First-principles data

| Compound | Symmetry | Functional | Computed direct gap Eg,dir [eV] |
|---|---|---|---|
| AsGa4N2P | P-42m | HISS | 0.325 |